Calculated properties

Compound; Symmetry; Case; Theory; on-site spring constant k_min of gold in the most compliant direction [eV/Å²]; on-site force constant of Au along the intermediate principal axis [eV/Å²]; Au self-force constant along the stiffest principal axis [eV/Å²]
bixbyite In2O3; Ia-3; Au on In's site, S6-symmetric In site, neutral; DFT (r2SCAN); 12.4; 31.0; 34.2